Simulation summary

clean Cu(111), reaction Al(iBu)3 → C12H26Al* + H* (by C-H scission; Al(iBu)3 = triisobutylaluminium) at a full inhibitor layer of aniline (bound by aniline → C6H6N* + ½ H2; 5.4 per nm²), at a gas pressure of 10 Pa, in a 1.48 nm² simulation cell by transition-state theory on r2SCAN+rVV10 (remark: not checked against measurements; a surface atom is drawn up, over an unknown barrier; an unconfirmed saddle; with estimated vibrations) => activation energy of the reaction from the adsorbed state, from the local Arrhenius slope at 250 °C 2.02 eV, log10 of the pre-exponential factor for the reaction from the adsorbed state in s⁻¹ at 250 °C 13.3, log10(k/s⁻¹) from the adsorbed state at 250 °C -6.2, log10 γ (γ = reaction probability per collision) at 250 °C -20.3
bare W(110), WOCl4 adsorbed on a full inhibitor layer of butanethiol (bound by BuSH → C4H9S* + ½ H2; 6.1 per nm²), 1.48 nm² cell by optB88-vdW//r2SCAN+rVV10 (remark: not checked against measurements; the adsorbed precursor is ionized, so this holds only at about one per cell) => adsorption energy for molecular (undissociated) adsorption, negative if favorable -1.45 eV
bare TiN(100), Mo(CO)6 adsorbed on a full inhibitor layer of ethanethiol (bound by EtSH → C2H5S* + ½ H2; 5.0 per nm²), less one molecule per cell,, 1.78 nm² cell, gas at 10 Pa by transition-state theory on rev-vdW-DF2//r2SCAN+rVV10 (remark: not checked against measurements; with estimated vibrations) => log10(θ) at adsorption-desorption equilibrium for the intact molecule, 250 °C, reactions ignored -10.8
amorphous WO3 with 4.1 OH per nm² (a model of tungsten's native oxide), carrying the product of O-H* + RuCpEt(CO)2 → O-Ru(C5H5)(CO)2* + C2H6, reaction Ru(C5H5)(CO)2* + H2 → RuH(CO)2* + CpH, 1.46 nm² supercell by r2SCAN+rVV10 (remark: not checked against measurements; one patch of a glass that a learned potential made; other bonds change too; the precursor's own reaction is doubtful) => reaction energy to the adsorbed products, relative to the separated reactants 1.00 eV, energy required to desorb the gaseous product 0.13 eV
OH-terminated a-HfO$_2$ (6.7 groups/nm²) following O–H* + Mo[N(CH3)2]4(g) → O–Mo[N(CH3)2]3* + HN(CH3)2(g), H2 adsorbed, 1.19 nm² supercell by r2SCAN+rVV10 (remark: one patch of a glass that a learned potential made; the precursor's own reaction is doubtful) => change in the cell's dipole moment on adsorption (positive if its positive end points outward) -0.02 e Å, adsorption-energy ZPE correction 0.07 eV, entropy of adsorption in the harmonic approximation at 250 °C and 1 bar -87 J/(mol K)
bare Ru(0001), H2 adsorbed on a full inhibitor layer of benzaldehyde (bound by benzaldehyde → C7H5O* + ½ H2; 2.5 per nm²), 1.57 nm² cell by optB88-vdW//r2SCAN+rVV10 (remark: r2SCAN+rVV10 missed its lab check on layers' densities and losses; includes a rearrangement of the surface) => adsorption energy for molecular (undissociated) adsorption, negative if favorable 0.00 eV
amorphous SiO2 with 4.1 OH per nm², reaction [C7H5O2]* + HfCl4 → Cl* + [C7H5O2]HfCl3 at a full inhibitor layer of benzoic acid (bound by PhCOOH + OH* → C7H5O2* + H2O; 3.4 per nm²), 1.45 nm² cell, gas at 10 Pa by transition-state theory on HSE06-D3(BJ)//r2SCAN+rVV10 (remark: not checked against measurements; one patch of a glass that a learned potential made; the slab has a lower form; with estimated vibrations) => E$_a$ for desorption of the gaseous product (Arrhenius, 250 °C) 0.88 eV, log10(k$_{des}$/s⁻¹) of the gaseous product at 250 °C 11.1
amorphous Al$_2$O$_3$ slab terminated by 7.2 F per nm², reaction F* + HfCl4 → Cl* + HfFCl3 at a full inhibitor layer of (dimethylamino)trimethylsilane (bound by SiMe3(NMe2) → SiMe3(NMe2)*; 0.9 per nm²), 1.11 nm² supercell by optB88-vdW//r2SCAN+rVV10 (remark: not checked against measurements; one patch of a glass that a learned potential made; the slab has a lower form) => reaction energy to the adsorbed products, relative to the separated reactants -1.37 eV, overall energy change of reaction from isolated reactants to isolated products 0.01 eV